DFT-LDA gives the (11-20) surface of alpha-NaFeO2-type SrHfN2 (R-3m) (4.9 Å film) an electron affinity (EA) of 2.75 eV.

hybrid DFT (HSE06) predicts that a (11-20) slab of In3As2Sb (P3m1, No. 156) (8.8-Å-thick slab) has an electron affinity (EA) of 3.77 eV.

RPBE predicts that a (100) slab of MnP-type nickel monosilicide (7.7-Å-thick slab) has an E_vac − E_F of 4.61 eV. Experiment gives NiSi (Pnma) a work function of 4.84 eV.

DFT (PBEsol) predicts that a Se_N center (next to 6 W) in MoW2N3 (P-6m2, No. 187) (+2% biaxial strain in the (0001) plane, 1/12 doping) has a N(E) within ~0.4 eV of E_F of 0.509 states/eV per atom.

DFT (r2SCAN) predicts that HgCd2S2Se (Cm, No. 8) has an E_f of -0.61 eV/atom.

DFT (PBE) gives a neutral V_Cd center in cubic perovskite rubidium trifluorocadmate (supercell size: 40 atoms) (remark: doubtful: the moment doesn't fit the electron count, so bands are partly filled on this k-mesh) a total magnetization of the cell of 0.750 μB and a maximum atom-resolved spin moment of 0.052 μB.

DFT (PBE) predicts that GaAg2 (P-62m, No. 189) has a theoretical band gap of 0.00 eV.

DFT (r2SCAN) predicts that a (100) slab of PdPtW (Imm2, No. 44) (6.9-Å-thick slab) (remark: doubtful: it includes the strain energy of another functional's geometry) has a surface energy per unit area of 2.62 J m⁻².

DFT (PBE) predicts that NbTa2TiC4 (R3m, No. 160) has an E_f of -0.73 eV/atom.

WC predicts that a (11-20) slab of hR3-calcium disilicide (5.7-Å-thick slab) (remark: doubtful) has an E_vac − E_F of 2.67 eV.

DFT (PBEsol) gives a (100) slab of Al4CuAu (I422, No. 97) (6.2-Å-thick slab) a N(E) within ~0.2 eV of E_F of 0.469 states/eV per atom.

PBEsol+SOC gives an I_Se center in Se (elemental selenium) (Pbam, No. 55) (6.25% I doping) a N(E) within ~0.4 eV of E_F of 0.484 states/eV per atom.

DFT (PBEsol) predicts that a neutral V_Ga center in GaRhLi2 (F-43m, No. 216) (32-atom supercell, referenced to the pure elements) has a formation enthalpy of 2.80 eV.

DFT-LDA gives a neutral B_i center in YB6 (yttrium hexaboride) (Pm-3m, No. 221) (yttrium-rich, 28 atoms/cell) (remark: doubtful) a formation enthalpy of 3.99 eV.

DFT (PBEsol) gives a neutral V_Si center (site 1 of 4) in TaTiSi4 (Amm2, No. 38) (supercell size: 30 atoms) a mean radial shift ⟨Δr⟩ of the defect's first neighbours (negative if inward) of -0.060 Å and a largest displacement magnitude among host-lattice atoms of 0.273 Å.

DFT (r2SCAN) gives a neutral Sb vacancy (next to 4 Ga) in InGa3AlSb5 (Cm) (30-atom cell, from the pure elements) (remark: doubtful: it includes the strain energy of another functional's geometry) a formation enthalpy of 3.17 eV.

PBE+D3(BJ) gives In3GaSe2S2 (P3m1) a theoretical largest energy gap near the Fermi level of 0.587 eV and a theoretical electronic gap between occupied and empty levels of 0.587 eV.

DFT-LDA gives a (001) slab of anticotunnite dicesium selenide (21.4-Å-thick slab) (remark: doubtful: it includes the strain energy of another functional's geometry) a surface energy per unit area of 0.21 J m⁻².

DFT (PBEsol) predicts that a Cd_Au center in BiAu2 (Fd-3m, No. 227) (6.25% Cd doping) has a N(E) within ~0.4 eV of E_F of 0.258 states/eV per atom.

HSE06@PBE predicts that a neutral Ge_i center in α-quartz germanium oxide (supercell size: 27 atoms) has a theoretical largest energy gap near the Fermi level of 3.446 eV and a theoretical electronic gap between occupied and empty levels of 3.446 eV. Experimentally, undoped GeO2 (hexagonal, quartz type, P3121) has a band gap of 6.6 eV.

rSCAN predicts that a neutral O_i center in 4H-copper (36-atom supercell, referenced to the pure elements) (remark: doubtful: it includes the strain energy of another functional's geometry) has a formation enthalpy of 0.05 eV.

PBE+D3(BJ) gives an isolated sheet of Sn3HfSe8 (P2/m, No. 10) (thickness 1 layer) an E_f of -0.48 eV/atom.

DFT (PBEsol) predicts that a neutral As_Mg center (site 3 of 7) in InMg10As (Amm2, No. 38) (supercell size: 36 atoms) has a mean radial shift ⟨Δr⟩ of the defect's first neighbours (negative if inward) of -0.028 Å and a largest displacement magnitude among host-lattice atoms of 0.397 Å.

DFT-LDA predicts that a (010) slab of Al2AsN (Cm, No. 8) (3.6-Å-thick slab) has an electron affinity (EA) of 3.26 eV.

DFT (PBEsol) gives Nb3TaP4 (C2, No. 5) (remark: doubtful) a Voigt–Reuss–Hill shear modulus of 109.7 GPa, a Hill Young's modulus E_H of 279.6 GPa, a ν (Hill average) of 0.274, a polycrystalline longitudinal elastic wave velocity v_l of 6.724 km s⁻¹, a transverse sound velocity v_t of the polycrystalline aggregate of 3.751 km s⁻¹ and a Debye temperature from elastic constants of 498.3 K.

HSE06@PBE predicts that a (11-20) slab of AlGaInAs3 (P3m1, No. 156) (6.2-Å-thick slab) has a theoretical band gap of 0.90 eV.

GLLB-SC predicts that Sn3GeTe4 (R3m, No. 160) has a theoretical band gap of 0.23 eV.

PET-MAD-S 1.6+D3(BJ) (machine-learned potential) gives an isolated sheet of Au2MgSiS4 (Pmn2_1, No. 31) (thickness 1 layer) a cleavage energy of 0.41 J m⁻².

DFT-LDA predicts that Al2Ga3ScN6 (Cm, No. 8) (remark: doubtful: it includes the strain energy of another functional's geometry) has an E_f of -1.28 eV/atom.

rSCAN predicts that TaWN2 (Pmm2) has a N(E) within ~0.4 eV of E_F of 0.385 states/eV per atom.

PET-OMAD-S (machine-learned potential) gives a (010) slab of Sn2Ge3SeTe4 (Cm, No. 8) (6.3-Å-thick slab) a surface energy per unit area of 0.47 J m⁻².

DFT (PBE) predicts that a (100) slab of rutile hafnium dioxide (P4_2/mnm, No. 136) (9.7-Å-thick slab) has an E_vac − E_VBM of 7.71 eV.